Computed values

Calculations on VGe2Sb in R3m with PET-MAD-S 1.6 (machine-learned potential) yield an incompressibility of 54 GPa.
With MACE-MPA-0 (machine-learned potential), we obtain for Mg1 O3 Si1 in R32 an incompressibility of 205 GPa. When Mg1 O3 Si1 (perovskite, Pnma) is measured, the bulk modulus is 258 GPa (powder, static compression XRD).
With DFT (PBE), we obtain for Na1 S1 Sb1 Se1 in R3m an incompressibility of 39 GPa.
With SevenNet-0+D3(BJ) (machine-learned potential), we obtain for AlInGa4As6 in Cm an incompressibility of 63 GPa.
Calculations on ZnCd3S3Se in Amm2 with r2SCAN meta-GGA yield an incompressibility of 61 GPa.
Calculations on Cd1 O4 Sn1 Zn1 in Imma with SevenNet-l3i5 (machine-learned potential) yield an incompressibility of 132 GPa.
Calculations on C4 Si3 Sn1 in R3m with DFT (PBE) yield an incompressibility of 182 GPa.
Calculations on Ba1 Cl2 F2 Sr1 in Imma with DFT (PBE) yield an incompressibility of 43 GPa.